{"formula": "Y6PdBi2 intermetallic", "sg": "P-62m, No. 189", "case": "(10-10) face, 14.5 Å slab", "xc": "r2SCAN", "surface energy [J/m²]": 0.83}
{"formula": "thallium zirconium selenide (Tl2ZrSe3)", "sg": "P21/m, No. 11", "case": "neutral vacancy on the Zr sublattice (V_{Zr}), 24-atom supercell, elemental reference states", "xc": "HSE06", "formation energy [eV]": 7.10}
{"formula": "rubidium nickel chloride (Rb2NiCl5)", "sg": "I4mm, No. 107", "case": "(100) face, 7.0 Å slab", "xc": "r2SCAN+rVV10", "theoretical band gap [eV]": 0.94}
{"formula": "ordered BaIn2.5Al1.5", "sg": "C222, No. 21", "xc": "PBEsol", "density of states within about 0.4 eV of the Fermi level [states/eV per atom]": 0.292}
{"formula": "W2Mo2Si6GeC9", "sg": "Pm, No. 6", "case": "short dopant–dopant distance", "xc": "rev-vdW-DF2", "remark": "doubtful: it includes the strain energy of another functional's geometry", "interaction energy of the pair (negative for attraction) [eV]": -1.035}
{"formula": "2H-MoSSe", "sg": "P63mc", "xc": "LDA", "volume [Å³ per atom]": 18.2}
{"formula": "platinum bismuth selenide (PtBi2Se)", "sg": "R-3m, No. 166", "case": "(11-20) face, 4.0 Å slab", "xc": "r2SCAN", "remark": "doubtful", "work function [eV]": 4.32}
{"formula": "aluminum tantalum carbide (Al4Ta2C5)", "sg": "C2/m, No. 12", "case": "neutral vacancy on the Al sublattice (V_{Al}) (4-fold site), 33-atom simulation cell", "xc": "mBEEF", "density of states within about 0.4 eV of the Fermi level [states/eV per atom]": 0.281}
{"formula": "Zr5Ge2Sb", "sg": "Fmmm, No. 69", "case": "neutral native Zr interstitial (Zr_{i}), 32-atom simulation cell", "xc": "PBEsol", "density of states within about 0.4 eV of the Fermi level [states/eV per atom]": 0.737}
{"formula": "3R-silver indium oxide", "case": "Sb atom occupying an Ag lattice site (Sb_{Ag}), 1 of 7 replaced", "xc": "HSE12", "remark": "doubtful: differences from other cells or methods may come from unequal k-meshes, smearings or other settings", "largest spin moment on one atom [μB]": 0.323}
{"formula": "Hf3ZrIn3 intermetallic", "sg": "P63/m, No. 176", "xc": "r2SCAN", "lattice constant a [Å]": 8.405, "lattice constant c [Å]": 5.031}
{"formula": "LaCN2F", "case": "slab model of the (110) surface, ≈13-Å-thick layer, indices in the ordered crystal's lattice basis", "xc": "PBEsol", "electron affinity [eV]": 2.56}
{"formula": "Hf2MnFeIr2Al2", "sg": "P-4m2", "xc": "GAM", "remark": "doubtful", "density of states within about 0.4 eV of the Fermi level [states/eV per atom]": 0.738, "spin polarisation near the Fermi level [%]": 7.74, "largest spin moment on one atom [μB]": 3.190}
{"formula": "Rb2KP", "sg": "Cmcm", "xc": "MACE-MPA-0 (machine-learned potential)", "volume [Å³ per atom]": 39.3}
{"formula": "PbN3Br", "sg": "Pnma, No. 62", "case": "O atom occupying a N lattice site (O_{N}) (site 3 of 3), 1 of 24 replaced", "xc": "r2SCAN", "lattice constant a [Å]": 7.909, "lattice constant b [Å]": 4.355, "lattice constant c [Å]": 11.18, "mean distance from the doped site to its nearest neighbour [Å]": 1.183, "change in volume per atom [%]": 0.946}
{"formula": "La4YGa5 intermetallic", "sg": "P4/mmm, No. 123", "case": "(110) face, 7.8 Å slab", "xc": "AM05", "work function [eV]": 2.83}
{"formula": "cinnabar-type mercuric oxide", "case": "Co atom occupying a Hg lattice site (Co_{Hg}), 16.7% Co substitution", "xc": "r2SCAN+rVV10", "net spin moment of the cell [μB]": 3, "largest spin moment on one atom [μB]": 2.550}
{"formula": "Ti2TaMo6", "sg": "C2/m", "case": "(010) surface, 13.2 Å film", "xc": "r2SCAN+SOC", "density of states within about 0.2 eV of the Fermi level [states/eV per atom]": 0.888}
{"formula": "W3VS4Te4", "sg": "P3m1, No. 156", "case": "As atom occupying a Te lattice site (As_{Te}) (site 2 of 4), 1 of 16 replaced", "xc": "MACE-MPA-0 (machine-learned potential)", "remark": "doubtful: it includes the strain energy of another functional's geometry", "substitution energy [eV]": -0.03}
{"formula": "Cd4Hg2Se5Te", "sg": "P3m1, No. 156", "case": "neutral H interstitial (H_{i}), 48-atom supercell, elemental reference states", "xc": "r2SCAN+SOC", "remark": "doubtful: it includes the strain energy of another functional's geometry", "formation energy [eV]": 1.44}
{"formula": "ZrRuAl", "sg": "P-62m", "case": "(10-10) surface, 8.4 Å film", "xc": "r2SCAN+SOC", "remark": "doubtful", "density of states within about 0.2 eV of the Fermi level [states/eV per atom]": 0.405}
{"formula": "nickel palladium boride (NiPd7B4)", "sg": "Cm, No. 8", "xc": "HSE06", "density of states within about 0.4 eV of the Fermi level [states/eV per atom]": 0.211}
{"formula": "SnAu", "sg": "Pm-3m", "case": "(110) surface, 7.4 Å film", "xc": "PBEsol", "work function [eV]": 4.48}
{"formula": "tungsten molybdenum vanadium oxide (W2MoVO8)", "sg": "Cmmm, No. 65", "case": "(010) face, 3.4 Å slab", "xc": "r2SCAN", "density of states within about 0.2 eV of the Fermi level [states/eV per atom]": 0.337}
{"formula": "NiSbO2", "sg": "C2221", "case": "(001) surface, 9.8 Å film", "xc": "PBEsol", "surface energy [J/m²]": 0.69}
{"formula": "Sc6Pd5In", "sg": "C2/m", "case": "neutral Sc vacancy (next to 1 In, 7 Pd and 6 Sc), 24-atom cell, from the pure elements", "xc": "PET-OMAD-S (machine-learned potential)", "formation energy [eV]": 1.85}
{"formula": "titanium aluminum tantalum carbide (TiAlTa2C4)", "sg": "P2/m, No. 10", "xc": "r2SCAN", "lattice constant a [Å]": 5.361, "lattice constant b [Å]": 3.104, "lattice constant c [Å]": 5.382}
{"formula": "strontium bismuth oxide (SrBi2O6)", "sg": "P-31m, No. 162", "case": "Cu atom occupying a Bi lattice site (Cu_{Bi}), 1 of 6 replaced", "xc": "HSE06", "lattice constant a [Å]": 5.427, "lattice constant c [Å]": 5.409, "mean distance from the doped site to its 6 nearest neighbours [Å]": 1.868, "change in volume per atom [%]": -3.796}
{"formula": "Na2Sb2Se3S", "sg": "Pm, No. 6", "xc": "PET-OMat-S (machine-learned potential)", "formation energy [eV per atom]": -0.64}
{"formula": "titanium vanadium platinum nitride (Ti2VPtN)", "sg": "Cmmm, No. 65", "xc": "PBEsol", "remark": "doubtful: it relaxed to a cell whose proportions differ from the given one's by over 8%", "volume [Å³ per atom]": 12.8}
{"formula": "Ag2GeSiTe4", "sg": "Fmm2, No. 42", "case": "Ga atom occupying a Ge lattice site (Ga_{Ge}), 1 of 4 replaced", "xc": "HSE06", "remark": "doubtful: it includes the strain energy of another functional's geometry", "substitution energy [eV]": -0.43}
{"formula": "BaCaPb4", "sg": "Pnma", "xc": "r2SCAN", "formation energy [eV per atom]": -0.51}